formula, space group, theory, result
K₂Na₄Ge₂O₇, P2₁, r²SCAN, electron effective mass for density of states calculations 0.44 m0; effective density of states in the conduction band at 300 K 7.3e+18 cm⁻³; energy distance from the lowest conduction band to the next 0.05 eV; hole mass 34 m0; mdh* 21 m0; hole effective density of states (Nv) at 300 K 2.5e+21 cm⁻³
Pd₂AsSe₃, C2/m, r²SCAN, CIE 1976 lightness 84; a* value 0.00; yellowness (b*) 2; chroma (C*ab) 2
AuAl₇, Fm-3m, r²SCAN, real relative permittivity (n² − k²) at 633 nm -37; imaginary part of the dielectric function at 633 nm 33
HfVGa, I4/mmm, r²SCAN, N(EF) with SOC 0.42 per eV per atom